Computed values

Crystal  System  Method  Remark  Result
amorphous SiO2 with 4.1 OH per nm²  reaction O-H* + Ru(tmm)(CO)3 → O-Ru(CO)3(tmm·H)* (Ru(tmm)(CO)3 = tricarbonyl(trimethylenemethane)ruthenium) at a full inhibitor layer of octylphosphonic acid (bound by OctPO3H2 + OH* → PC8H18O3* + H2O; 4.1 per nm²), less one molecule per cell,, 1.45 nm² cell  r2SCAN+rVV10  an unconfirmed saddle; one patch of a glass that a learned potential made; the reference layer relaxed to a lower form; the slab has a lower form  Bader charge of the reacting O atom at the transition state -1.50 e; Bader charge of the reacting H atom at the transition state 0.37 e; Bader charge of the reacting Ru atom at the transition state 0.96 e; Bader charge of the reacting C atom at the transition state -0.27 e
a-HfO2 (6.7 OH/nm²)  reaction O-H* + HfCpCl3 → O-HfCl3* + CpH (HfCpCl3 = trichloro(cyclopentadienyl)hafnium) at a full inhibitor layer of butanethiol (bound by BuSH + OH* → C4H9S* + H2O; 3.3 per nm²), slab cell with a surface area of 1.19 nm²  r2SCAN+rVV10  an unconfirmed saddle; one patch of a glass that a learned potential made  Bader charge of the reacting O atom at the transition state -1.26 e; Bader charge of the reacting H atom at the transition state 0.43 e; Bader charge of the reacting Hf atom at the transition state 2.48 e; Bader charge of the reacting C atom at the transition state -0.23 e